Zn2Cu3Sr2 (space group C2/m, monoclinic) | r2SCAN meta-GGA | CIE 1976 lightness: 81 | redness (a*): 1 | yellowness (b*): 12 | C* (CIELAB color): 12
Ni2La3O7 (space group Cmcm, orthorhombic) | r2SCAN+U | CIE 1976 lightness: 39 | redness (a*): 3 | yellowness (b*): -5 | C* (CIELAB color): 6
Rh4Ni3 (space group Immm, orthorhombic) | r2SCAN meta-GGA | CIE 1976 lightness: 89 | redness (a*): 1 | yellowness (b*): 1 | C* (CIELAB color): 2
Mo3V5 (space group Cmmm, orthorhombic) | r2SCAN meta-GGA | CIE 1976 lightness: 81 | redness (a*): -1 | yellowness (b*): 5 | C* (CIELAB color): 5
Y2MnCuC (space group P4/mmm) | r2SCAN meta-GGA | CIE 1976 lightness: 72 | redness (a*): -6 | yellowness (b*): 4 | C* (CIELAB color): 7
ordered CoTe1.5Se0.5 (space group C2/m, monoclinic) | r2SCAN+rVV10 | CIE 1976 lightness: 78 | redness (a*): -3 | yellowness (b*): 2 | C* (CIELAB color): 3
Zr4P3S (space group R-3m, rhombohedral) | r2SCAN meta-GGA | CIE 1976 lightness: 75 | redness (a*): 5 | yellowness (b*): 10 | C* (CIELAB color): 11
LaSb3 (space group Pm-3m) | r2SCAN+rVV10 | CIE 1976 lightness: 85 | redness (a*): -2 | yellowness (b*): 4 | C* (CIELAB color): 4